Simulation summary

Q: What does HSE06 give for Mo on V's site in Zn2VN3 (space group Cmc21) (remark: further charges may be stable)?
A: The ε(1+/0) − Ev is 2.23 eV and the Ec − ε(1+/0) is 0.12 eV.

Task: estimate the HSE06 result for a gallium-vacancy complex in Ge.
Answer: ε(0/1-) − Ev 0.15 eV, Ec − ε(0/1-) 0.60 eV, ε(1-/2-) − Ev 0.37 eV, Ec − ε(1-/2-) 0.38 eV, ε(2-/3-) − Ev 0.58 eV and Ec − ε(2-/3-) 0.17 eV

Task: estimate the r2SCAN result for the (10-11) surface of LiFe6Ge4 (space group R-3m, #166) (Li-terminated, with FeGe beneath and, on the other side, FeGe-terminated, with Ge beneath).
Answer: γ_avg 1.32 J/m² and azimuthally averaged mean surface stress (tensile > 0) 2.1 N/m

Q: What does r2SCAN give for the (110) surface of RuIrO4 (space group Cmmm, #65) (O-terminated, with Ru beneath and, on the other side, O-terminated, with Ir beneath)?
A: The γ_avg is 2.08 J/m² and the azimuthally averaged mean surface stress (tensile > 0) is 2.2 N/m.

Q: What does HSE06 give for the complex formed by an oxygen vacancy and a tin dopant on a zinc site in ZnO (remark: Sn_Zn–v_O(+4) may not be converged)?
A: The E_bind (p-type limit, EF = Ev, positive means attraction) is -2.12 eV.

Task: estimate the HSE06 result for the (1-11) surface of triclinic Ag2Mo2O7 (O-terminated, with Ag beneath, from the bulk band edges).
Answer: electron affinity (EA) 3.86 eV

Task: estimate the r2SCAN+rVV10 result for the (100) surface of NaBr·2H2O (space group P21/c, #14) (terminated by 2 H, with Br beneath, from the bulk band edges).
Answer: electron affinity (EA) 1.65 eV

Q: What does PBE0 give for the complex formed by a boron vacancy and a carbon dopant on a boron site in cubic BN?
A: The E_bind ((C_B–V_B)^{1+} formed from C_B^{1+} + V_B^{0}, positive means attraction) is 0.19 eV, the E_bind ((C_B–V_B)^{0} formed from C_B^{1+} + V_B^{1-}, positive means attraction) is 1.30 eV and the E_bind ((C_B–V_B)^{1-} formed from C_B^{1+} + V_B^{2-}, positive means attraction) is 1.87 eV.

Q: What does HSE06 give for a tin antisite on the indium site in MgIn2SnAs4 (space group I-42m, #121)?
A: The ε(1+/0) − Ev is 0.92 eV and the Ec − ε(1+/0) is 0.00 eV.

Q: What does r2SCAN with HSE06 band edges give for an aluminum antisite on the magnesium site in calcium ferrite-type MgAl2O4 (space group Pnma, #62) (under the most favorable growth conditions for the defect)?
A: The defect formation energy ΔHD,q (q = +1, EF = EV) is -2.69 eV, the defect formation energy ΔHD,q (q = 0, EF = EV) is 3.15 eV and the defect formation energy ΔHD,q (q = -1, EF = EV) is 9.43 eV.

Q: What does r2SCAN with HSE06 band edges give for hydrogen in an interstitial position in AgZn2InS4 (space group I-42m, #121) (under the most favorable growth conditions for the defect)?
A: The formation energy with the Fermi level at midgap is 1.32 eV.

Q: What does r2SCAN+U give for a neutral Ni vacancy in BaNi2(PO4)2 (space group R-3) (Ni-rich)?
A: The E_f is 5.12 eV.

Q: What does r2SCAN+rVV10 give for the (001) surface of La6SbP2Se3 (space group C2/m, #12) (Sb-terminated, with La beneath and, on the other side, La-terminated, with Se beneath)?
A: The γ_avg is 1.36 J/m² and the azimuthally averaged mean surface stress (tensile > 0) is 0.8 N/m.

Task: estimate the r2SCAN with HSE06 band edges result for a magnesium dopant on a scandium site in ZnSc2O4 (space group Fd-3m, #227) (remark: further charges may be stable).
Answer: emission bandwidth at 300 K for electron capture by a center of charge 0 0.67 eV

Q: What does r2SCAN give for a sulfur dopant on an oxygen site in c-In2O3 (remark: the host may rearrange around S_O(+4); S_O(+4) may not be converged)?
A: The ε(4+/2+) − Ev is -0.03 eV.

Task: estimate the HSE06 result for the complex formed by a zinc dopant on a tin site and a nitrogen dopant on an oxygen site in rutile SnO2 (space group P42/mnm, #136).
Answer: ε(3+/2+) − Ev 1.67 eV, Ec − ε(3+/2+) 1.17 eV, ε(2+/0) − Ev 2.21 eV, Ec − ε(2+/0) 0.63 eV, ε(0/2-) − Ev 2.24 eV and Ec − ε(0/2-) 0.60 eV

Q: What does DD-RSH-CAM give for an aluminum dopant on a tungsten site in 2H-WSe2 (remark: further charges may be stable)?
A: The ZPL (e⁻ capture at q = 0) is 0.95 eV, the Franck-Condon shift dFC for capture of an electron by a center of charge 0 is 0.06 eV, the peak emission energy Eem for electron capture at charge 0 (if radiative) is 0.89 eV and the emission bandwidth at 300 K for electron capture by a center of charge 0 is 0.13 eV.

Task: estimate the HSE06 result for the (110) surface of SrHgGeSe4 (space group Ama2, #40) (terminated by 2 Se, with 2 Se and Hg beneath, from the bulk band edges).
Answer: E_vac − E_VBM 5.88 eV

Task: estimate the r2SCAN+rVV10 with HSE06 band edges result for As vacancy in chalcopyrite InAlAs2 (space group I-42d) (in the growth that favours it most) (remark: further charges may be stable).
Answer: formation energy with the Fermi level at midgap 2.49 eV

Task: estimate the r2SCAN result for the (0001) surface of TiP-type ZrAs (space group P63/mmc) (ending in half a plane of As over Zr).
Answer: mean in-plane tensile surface stress 1.0 N/m

Task: estimate the HSE06 result for the (101) surface of CuInTe2 (space group I-42d) (ending in Cu over Te, from the bulk band edges).
Answer: electron affinity (EA) 4.15 eV

Q: What does r2SCAN+rVV10 with HSE06 band edges give for a selenium antisite on the zinc site in CdZn3Se4 (space group Amm2, #38) (Wyckoff site 4e at 0.5, 0.25, 0.25, growth conditions giving the lowest defect formation energy) (remark: further charges may be stable)?
A: The formation energy with the Fermi level at midgap is 1.49 eV.

Q: What does r2SCAN give for the (001) surface of Sr2Ag(AsO4)2 (space group C2/m, #12) (O-terminated, with O and Sr beneath, from the bulk band edges)?
A: The E_vac − E_VBM is 6.12 eV.

Task: estimate the HSE06 result for a nitrogen dopant on a selenium site in tetradymite-type Sb2Te2Se (space group R-3m, #166).
Answer: ε(0/1-) − Ev 0.00 eV and Ec − ε(0/1-) 0.35 eV

Task: estimate the r2SCAN+rVV10 result for LiInCl4 (space group C2/m, #12).
Answer: cell volume per atom 22.9 Å^3/atom

Q: What does r2SCAN+rVV10 with HSE06 band edges give for P on S's site in SrAu2S2 (space group I41/amd)?
A: The emission bandwidth at 300 K for electron capture by a center of charge 0 is 0.30 eV.

Task: estimate the r2SCAN with HSE06 band edges result for a vanadium vacancy in scheelite LuVO4 (under the most favorable growth conditions for the defect) (remark: further charges may be stable).
Answer: formation energy with the Fermi level at midgap 6.29 eV

Q: What does HSE06 give for the (010) surface of Sc2Te3 (space group C2/m, #12) (ScTe2-terminated, with Sc2Te2 beneath, from the bulk band edges)?
A: The E_vac − E_VBM is 4.95 eV.

Q: What does r2SCAN give for the (001) surface of Y2CuGa2 (space group C2/m, #12) (YGa-terminated, with YGa beneath)?
A: The workfunction is 3.43 eV.

Q: What does r2SCAN with HSE06 band edges give for a nitrogen antisite on the aluminum site in Ga2AlN3 (space group Imm2, #44)?
A: The no. of unpaired e⁻ (charge +2) is 0.00, the no. of unpaired e⁻ (charge +1) is 1, the no. of unpaired e⁻ (charge 0) is 0.00 and the no. of unpaired e⁻ (charge -1) is 1.

Task: estimate the r2SCAN result for the (110) surface of SrB4O7 (space group Pmn21, #31) (SrO-terminated, with O beneath, from the bulk band edges).
Answer: electron affinity (EA) -1.44 eV

Task: estimate the r2SCAN result for the (011) surface of SrAg2InGe (space group Imm2) (ending in half a plane of Sr over Ag).
Answer: workfunction 2.63 eV